Simulation summary

Compound & Symmetry & System & Theory & Result \\
\hline
LiC (lithium carbide) & Immm, no. 71 & Ga-for-C substitution, 1 in 16 & DFT (r2SCAN) & calculated HOMO-LUMO energy gap ΔEHL 1.268 eV \\
ordered GaTe0.25Se0.75 & P3m1, no. 156 & Sn-for-Ga substitution (site 2 of 4), 1 in 16 & DFT (LDA) & calculated HOMO-LUMO energy gap ΔEHL 0.000 eV \\
platinum disulfide (PtS2) & P-3m1, no. 164 & under -0.8% of biaxial strain in the (0001) plane & DFT (PBEsol) & calculated HOMO-LUMO energy gap ΔEHL 0.100 eV \\
Mo3WS4Te4 & Pm, no. 6 & neutral Mo vacancy defect (site 3 of 3), 24-atom cell & DFT (LDA) & calculated HOMO-LUMO energy gap ΔEHL 0.000 eV \\
ordered Sn0.5Ge0.5Te & Cm, no. 8 & In-for-Sn substitution, 1 in 9 & DFT (PBEsol) & calculated HOMO-LUMO energy gap ΔEHL 0.000 eV \\
InAlGa2Sb4 (indium aluminum gallium antimonide) & Pmm2, no. 25 & Cd-for-Al substitution, 1 in 4 & WC & calculated HOMO-LUMO energy gap ΔEHL 0.000 eV \\
molybdenum trioxide-II & - & N-for-O substitution (2-fold site), 8.33% N & HSE06@PBE & calculated HOMO-LUMO energy gap ΔEHL 1.710 eV; total magnetic moment per cell 1 Bohr magnetons; maximum atom-resolved spin moment 0.277 Bohr magnetons \\
ordered AlAs0.75Sb0.25 & Cm, no. 8 & neutral Al vacancy defect (site 4 of 4), under +1.2% of biaxial strain in the (10-10) plane (on the ordered crystal's own axes), 32-atom cell & hybrid DFT (HSE06) & calculated HOMO-LUMO energy gap ΔEHL 0.000 eV \\
Sn3Ge2SiN8 & Imm2 & Bi substituting for Ge, 1 in 4 & hybrid DFT (HSE06) & calculated HOMO-LUMO energy gap ΔEHL 0.000 eV \\
HgCd5S3Te3 & P3m1, no. 156 & As-for-Te substitution (site 2 of 3), 1 in 9 & DFT (PBE) & calculated HOMO-LUMO energy gap ΔEHL 0.000 eV \\
NbTaAl2N4O2 & P1, no. 1 & C-for-N substitution (site 2 of 4), 25% C & HSE06@PBE & calculated HOMO-LUMO energy gap ΔEHL 2.145 eV; total magnetic moment per cell 1 Bohr magnetons; maximum atom-resolved spin moment 0.210 Bohr magnetons \\
K2NbBiO6 (potassium niobium bismuth oxide) & Fm-3m, no. 225 & - & HSE06@PBE & calculated HOMO-LUMO energy gap ΔEHL 1.779 eV \\
In3As2Sb & P1, no. 1 & Si-for-In substitution (site 6 of 6), 1 in 12 & DFT (r2SCAN) & calculated HOMO-LUMO energy gap ΔEHL 0.000 eV \\
GaIn3TeSe3 & P3m1, no. 156 & - & PBE+D3(BJ) & calculated HOMO-LUMO energy gap ΔEHL 0.122 eV \\
boron phosphide (BP) & - & S-for-P substitution in a sheet, 1 in 16 & DFT (r2SCAN) & calculated HOMO-LUMO energy gap ΔEHL 0.000 eV \\
PtSnSe (platinum tin selenide) & P213, no. 198 & As-for-Sn substitution, 1 in 8 & PW91 & calculated HOMO-LUMO energy gap ΔEHL 0.000 eV \\